Simulation summary

Q: What does HSE give for AgInSnSe4 in I-4?
A: The electron Fermi-surface complexity factor calculated with the HSE06 hybrid functional is 0.9, the smallest principal electron effective mass (HSE06) is 0.15 m0, the largest principal electron effective mass (HSE06) is 0.19 m0, the HSE06 minimum direct CB1–CB2 splitting near the CBM is 1.67 eV, the assured HSE06 conduction-band complexity factor is 0.9 and the assured HSE06 electron DOS effective mass is 0.15 m0.